First-principles data

Q: What does r²SCAN give for ordered Cd0.125Zn0.875P2 [C2]?
A: The G-modulus is 45 GPa and the Young's modulus is 112 GPa.

Task: estimate the r²SCAN result for intermetallic ZrW4Zn [P4/nmm].
Answer: G-modulus 93 GPa and Young's modulus 240 GPa

Task: estimate the r²SCAN result for tetragonal lead(II) titanate.
Answer: G-modulus 44 GPa and Young's modulus 110 GPa
Experiment gives it a Young's modulus of 81 GPa (298 K).

Task: estimate the r²SCAN result for Hf3Zr2Ti2N8 [C2/m].
Answer: G-modulus 177 GPa and Young's modulus 429 GPa

Task: estimate the r²SCAN result for SrZnSi (strontium zinc silicide) [P-6m2].
Answer: G-modulus 41 GPa and Young's modulus 98 GPa

Task: estimate the r²SCAN+rVV10 result for Cs2SrSb4O12 [R-3].
Answer: G-modulus 31 GPa and Young's modulus 78 GPa

Task: estimate the r²SCAN result for Ni3IrSe8 (nickel iridium selenide) [R-3].
Answer: G-modulus 58 GPa and Young's modulus 144 GPa

Task: estimate the r²SCAN result for intermetallic Co3Pt [P2/c].
Answer: G-modulus 81 GPa and Young's modulus 215 GPa